Within r2SCAN+rVV10, C₁₂H₁₈O₅ in Pc is found to have an average volume of carbon atoms by Bader partitioning of 7.6 Å³, an average volume of hydrogen atoms by Bader partitioning of 6.1 Å³ and an average volume of oxygen atoms by Bader partitioning of 16.7 Å³.
TmHfF₇ in P2₁ was studied in DFT-r2SCAN, where its average volume of thulium atoms by Bader partitioning equals 11.5 Å³, its average volume of hafnium atoms by Bader partitioning equals 9.8 Å³ and its average volume of fluorine atoms by Bader partitioning equals 15.2 Å³.
La2Pt4P3 in I-4m2 was studied in DFT-r2SCAN, where its average volume of lanthanum atoms by Bader partitioning equals 19.7 Å³, its average volume of platinum atoms by Bader partitioning equals 21.2 Å³ and its average volume of phosphorus atoms by Bader partitioning equals 15.2 Å³.
TlCr5S8 in C2/m was studied in DFT-r2SCAN, where its average volume of thallium atoms by Bader partitioning equals 28.6 Å³, its average volume of chromium atoms by Bader partitioning equals 9.5 Å³ and its average volume of sulfur atoms by Bader partitioning equals 22.9 Å³.
Within DFT-r2SCAN, CaRhIn₂ in Cmcm is found to have an average volume of calcium atoms by Bader partitioning of 14.4 Å³, an average volume of rhodium atoms by Bader partitioning of 24.6 Å³ and an average volume of indium atoms by Bader partitioning of 24.9 Å³.
Within DFT-r2SCAN, YRuIrB₂ in I4̄m2 is found to have an average volume of yttrium atoms by Bader partitioning of 14.7 Å³, an average volume of ruthenium atoms by Bader partitioning of 16.9 Å³, an average volume of iridium atoms by Bader partitioning of 19.3 Å³ and an average volume of boron atoms by Bader partitioning of 10.5 Å³.
Ni₂CrTi₃(PO₄)₆ in R3 was studied in r2SCAN+U, where its average volume of nickel atoms by Bader partitioning equals 10.4 Å³, its average volume of chromium atoms by Bader partitioning equals 7.6 Å³, its average volume of titanium atoms by Bader partitioning equals 7.2 Å³, its average volume of phosphorus atoms by Bader partitioning equals 2.8 Å³ and its average volume of oxygen atoms by Bader partitioning equals 15.0 Å³.
Within DFT-r2SCAN, AgAuBi in P4/nmm is found to have an average volume of silver atoms by Bader partitioning of 17.6 Å³, an average volume of gold atoms by Bader partitioning of 23.3 Å³ and an average volume of bismuth atoms by Bader partitioning of 25.5 Å³.
Within DFT-r2SCAN, Sr₆ZnIn₅ in Cmmm is found to have an average volume of strontium atoms by Bader partitioning of 22.0 Å³, an average volume of zinc atoms by Bader partitioning of 37.2 Å³ and an average volume of indium atoms by Bader partitioning of 44.9 Å³.
Within DFT-r2SCAN, D019 YMg₃ is found to have an average volume of yttrium atoms by Bader partitioning of 23.1 Å³ and an average volume of magnesium atoms by Bader partitioning of 25.7 Å³.
EuMnNH₂ in P4/mmm was studied in DFT-r2SCAN, where its average volume of europium atoms by Bader partitioning equals 16.4 Å³, its average volume of manganese atoms by Bader partitioning equals 9.8 Å³, its average volume of nitrogen atoms by Bader partitioning equals 12.4 Å³ and its average volume of hydrogen atoms by Bader partitioning equals 6.3 Å³.
Within DFT-r2SCAN, V₇Ni in I4/mmm is found to have an average volume of vanadium atoms by Bader partitioning of 12.4 Å³ and an average volume of nickel atoms by Bader partitioning of 15.8 Å³.
Nb₁₂RhPt₃ in Pmmm was studied in DFT-r2SCAN, where its average volume of niobium atoms by Bader partitioning equals 15.4 Å³, its average volume of rhodium atoms by Bader partitioning equals 21.3 Å³ and its average volume of platinum atoms by Bader partitioning equals 23.3 Å³.
Within DFT-r2SCAN, MgFe₄Al₈ in I4/mmm is found to have an average volume of magnesium atoms by Bader partitioning of 6.1 Å³, an average volume of iron atoms by Bader partitioning of 21.9 Å³ and an average volume of aluminum atoms by Bader partitioning of 11.6 Å³.
BaAu2Ga in Pnma was studied in DFT-r2SCAN, where its average volume of barium atoms by Bader partitioning equals 25.5 Å³, its average volume of gold atoms by Bader partitioning equals 27.0 Å³ and its average volume of gallium atoms by Bader partitioning equals 17.8 Å³.
EuSiTeO₆ in P312 was studied in DFT-r2SCAN, where its average volume of europium atoms by Bader partitioning equals 18.4 Å³, its average volume of silicon atoms by Bader partitioning equals 2.6 Å³, its average volume of tellurium atoms by Bader partitioning equals 9.1 Å³ and its average volume of oxygen atoms by Bader partitioning equals 14.1 Å³.
Sr₂Ag₂Au in C2/m was studied in DFT-r2SCAN, where its average volume of strontium atoms by Bader partitioning equals 21.4 Å³, its average volume of silver atoms by Bader partitioning equals 32.3 Å³ and its average volume of gold atoms by Bader partitioning equals 31.7 Å³.
Pd₂Al₃ in I4/mmm was studied in DFT-r2SCAN, where its average volume of palladium atoms by Bader partitioning equals 23.5 Å³ and its average volume of aluminum atoms by Bader partitioning equals 8.6 Å³.
Within DFT-r2SCAN, Ca₃Ni₆Sb₅ in Pmmn is found to have an average volume of calcium atoms by Bader partitioning of 13.6 Å³, an average volume of nickel atoms by Bader partitioning of 15.7 Å³ and an average volume of antimony atoms by Bader partitioning of 26.8 Å³.
Within DFT-r2SCAN, Zr₁₀RhSb₅ in I422 is found to have an average volume of zirconium atoms by Bader partitioning of 17.5 Å³, an average volume of rhodium atoms by Bader partitioning of 24.5 Å³ and an average volume of antimony atoms by Bader partitioning of 29.6 Å³.
Within DFT-r2SCAN, Cd(HF)(AsF₆)₂ in P2₁/c is found to have an average volume of cadmium atoms by Bader partitioning of 13.2 Å³, an average volume of arsenic atoms by Bader partitioning of 5.0 Å³, an average volume of hydrogen atoms by Bader partitioning of 1.3 Å³ and an average volume of fluorine atoms by Bader partitioning of 14.4 Å³.
Within DFT-r2SCAN, K₅La₄Si₄O₁₆F in I4̄ is found to have an average volume of potassium atoms by Bader partitioning of 17.8 Å³, an average volume of lanthanum atoms by Bader partitioning of 18.1 Å³, an average volume of silicon atoms by Bader partitioning of 2.8 Å³, an average volume of oxygen atoms by Bader partitioning of 15.5 Å³ and an average volume of fluorine atoms by Bader partitioning of 13.3 Å³.
Within DFT-r2SCAN, PdPt₇Bi₂P₂ in I4/mmm is found to have an average volume of palladium atoms by Bader partitioning of 14.1 Å³, an average volume of platinum atoms by Bader partitioning of 19.3 Å³, an average volume of bismuth atoms by Bader partitioning of 23.6 Å³ and an average volume of phosphorus atoms by Bader partitioning of 14.6 Å³.
TaNbV₂Ni₂ in Amm2 was studied in DFT-r2SCAN, where its average volume of tantalum atoms by Bader partitioning equals 16.3 Å³, its average volume of niobium atoms by Bader partitioning equals 15.4 Å³, its average volume of vanadium atoms by Bader partitioning equals 11.7 Å³ and its average volume of nickel atoms by Bader partitioning equals 13.8 Å³.